When Ta-doped Σ9 (221)[1-10] symmetric tilt grain boundary in bcc Mo (solute swapped for a Mo atom 3.8 Å from the plane of the boundary, one per 0.89 nm² of boundary area) is calculated with r2SCAN (remark: this method missed its lab check), the solute binding energy relative to a substitutional site in bulk Mo, negative if bound is 0.02 eV.

We ran r2SCAN on Cu-segregated Mo(110)/TiN(001) coincidence interface (most stable interstitial configuration, interfacial area of 0.84 nm² per solute, 12:10 surface-cell matching, rotated 26.2°, strains of -1.9% and -4.1% applied to TiN) (remark: not checked against measurements; an idealized interface, with no sites tried inside the TiN) and found that its solute binding energy relative to a substitutional site in bulk Mo, negative if bound is -1.23 eV.

When Mn at the Mo(110)/Si-terminated 3C-SiC(111) coincidence interface (area per solute 0.84 nm², supercell with 6:5 surface cells, rotation angle 19.5°, in-plane strains in SiC of 2.3% and 0.2%) is calculated with r2SCAN (remark: not checked against measurements; an idealized interface, with no sites tried inside the SiC), the segregation energy at the preferred site with respect to the substitutional position in bulk Mo (negative = exothermic) is -0.39 eV.